Computed values

At the optB88-vdW on rev-vdW-DF2 geometries level, an ordered monolayer of the amine C4H11N (R-NH2 → RNH2*, R = butyl) on bare Ti(0001) (5.39 molecules per nm², 2 per cell) (remark: not checked against measurements; r2SCAN+rVV10's magnetism here may be an artefact; noisy by about 0.05 eV) shows a work function Φ of the uncoated substrate of 4.58 eV.

At the optB88-vdW on rev-vdW-DF2 geometries level, an ordered monolayer of the thiol C11H25NS (R-SH → RS* + ½ H2, R = 11-aminoundecyl) on clean Co(0001) (5.44 molecules per nm², 2 per cell) (remark: not checked against measurements; noisy by about 0.05 eV) shows a work function Φ of the uncoated substrate of 5.24 eV.

At the BEEF-vdW on rev-vdW-DF2 geometries level, an ordered monolayer of the amine C12H27N (R-NH2 → RNH2*, R = dodecyl) on bare CoSi2(111), ending in a Si-Co-Si trilayer (4.1 molecules per nm², 2 per cell) (remark: not checked against measurements) shows a work function Φ of the uncoated substrate of 5.37 eV.

At the BEEF-vdW on rev-vdW-DF2 geometries level, an ordered monolayer of the sulfonic acid C10H5F17O3S (R-SO3H → RSO3* + ½ H2, R = 1H,1H,2H,2H-perfluorodecyl) on clean Pt(111) (3.75 molecules per nm², 1 per cell) (remark: not checked against measurements) shows a work function Φ of the uncoated substrate of 5.92 eV.

At the BEEF-vdW on rev-vdW-DF2 geometries level, an ordered monolayer of the thiol C10H5F17S (R-SH → RS* + ½ H2, R = 1H,1H,2H,2H-perfluorodecyl) on clean Ir(111) (2.24 molecules per nm², 1 per cell) (remark: not checked against measurements) shows a work function Φ of the uncoated substrate of 5.72 eV.

At the optB88-vdW on rev-vdW-DF2 geometries level, an ordered monolayer of the sulfonic acid C8H18O3S (R-SO3H → RSO3* + ½ H2, R = octyl) on clean Ta(110) (3.72 molecules per nm², 2 per cell) (remark: not checked against measurements; noisy by about 0.05 eV) shows a work function Φ of the uncoated substrate of 4.99 eV.

According to optB88-vdW on rev-vdW-DF2 geometries, an ordered monolayer of the alcohol C18H38O (R-OH → RO* + ½ H2, R = octadecyl) on clean Cu(100) (5.26 molecules per nm², 2 per cell) (remark: not checked against measurements; noisy by about 0.05 eV) has a work function Φ of the uncoated substrate of 4.83 eV.

According to r2SCAN+rVV10 on rev-vdW-DF2 geometries, an ordered monolayer of the carboxylic acid C7H5F9O2 (R-COOH → RCOO* + ½ H2, R = 1H,1H,2H,2H-perfluorohexyl) on clean Mo(110) (3.58 molecules per nm², 1 per cell) (remark: not checked against measurements) has a work function Φ of the uncoated substrate of 4.76 eV.

According to BEEF-vdW on rev-vdW-DF2 geometries, an ordered monolayer of the carboxylic acid C5H10O2 (R-COOH → RCOO* + ½ H2, R = butyl) on clean Al(111) (4.15 molecules per nm², 2 per cell) (remark: not checked against measurements) has a work function Φ of the uncoated substrate of 4.27 eV.

At the optB88-vdW on rev-vdW-DF2 geometries level, an ordered monolayer of the alcohol C12H26O (R-OH → RO* + H*, R = dodecyl, H* on a surface anion) on clean RuO<sub>2</sub>(110) (3.4 molecules per nm², 2 per cell) (remark: not checked against measurements; r2SCAN+rVV10's magnetism here may be an artefact; noisy by about 0.05 eV) shows a work function Φ of the uncoated substrate of 5.75 eV.

According to optB88-vdW on rev-vdW-DF2 geometries, an ordered monolayer of the carboxylic acid C12H24O2 (R-COOH → RCOO* + ½ H2, R = undecyl) on clean RuAl(110) (3.19 molecules per nm², 2 per cell) (remark: not checked against measurements; r2SCAN+rVV10's magnetism here may be an artefact; noisy by about 0.05 eV) has a work function Φ of the uncoated substrate of 4.92 eV.

At the r2SCAN+rVV10 on rev-vdW-DF2 geometries level, an ordered monolayer of the carboxylic acid C8H8O2 (R-COOH → RCOO* + ½ H2, R = benzyl) on bare W(110) (4.72 molecules per nm², 2 per cell) (remark: not checked against measurements) shows a work function Φ of the uncoated substrate of 5.01 eV.